Calculated properties

Task: estimate the DFT-r2SCAN result for an O atom (bonded to 1 In and 2 Zn; 3.83 Å from the defect) at interstitial H (charge -1; as a hydroxyl; nearest metals In at 2.5 Å, Zn at 2.6 Å, In at 2.6 Å, Ga at 2.8 Å and Zn at 2.8 Å) in a-InGaZnO₄ (cooling rate 3 K/ps) (remark: not checked against measurements; a learned potential made the glass; it may ionize in a larger cell; metals trap two of the electrons, and in HSE06 such forms are almost never as stable as charge +1; without the cell's charged background, about 0.2 eV higher per unit of positive charge; with the core hole its sign may differ).
Answer: initial-state contribution to the O 1s binding energy shift from the average over O atoms in the defect-free film -0.29 eV and O 1s binding energy shift in the initial-state approximation, relative to the same atom without the defect -0.03 eV